Simulation summary

[HSE06] two-layer pseudowollastonite (CaSiO3), tantalum dopant on a calcium site (Ta_Ca) (site 2 of 2), 1 out of 6: calculated largest Eg near the Fermi energy = 4.832 eV, calculated electronic gap between occupied and empty levels = 1.272 eV, net spin magnetisation per cell = 3 μ_B
[r2SCAN] ZnMoN2 [P63mc], neutral vacant molybdenum site (Va_Mo), 32-atom cell, chemical potentials of the pure elements: E_form = 7.00 eV
[LDA] LaScPd2 [P4/mmm]: electronic density of states near the Fermi level (within about 0.2 eV) = 0.950 states/eV per atom, mean magnitude of the group velocity on the Fermi surface = 4.138 10⁵ m/s
[r²SCAN+SOC] TaSi2 [P3212], magnesium dopant on a silicon site (Mg_Si), 1 out of 18: electronic density of states near the Fermi level (within about 0.4 eV) = 0.266 states/eV per atom
[PBEsol] MnPt2Ag [P2/m], copper dopant on a platinum site (Cu_Pt), 1 out of 16: substitution energy = 0.49 eV
[PBEsol] Ta3Nb4Co6 [R-3m]: elastic stiffness constant C33 = 406.1 GPa, elastic stiffness constant C44 = 89.11 GPa, VRH Poisson's ratio = 0.297, vL (polycrystal) = 5.770 km/s, speed of sound (shear waves, polycrystal) = 3.102 km/s, elastic-constant Debye temperature TD = 429.4 K
[WC] MgCd2ZnS4 [R3m], (11-20) surface, 10.0 Å slab: electron affinity (EA) = 3.84 eV
[HSE06] Pb6STe5 [P-3m1], (10-10) surface, 11.7 Å film: calculated direct gap Eg,dir = 0.882 eV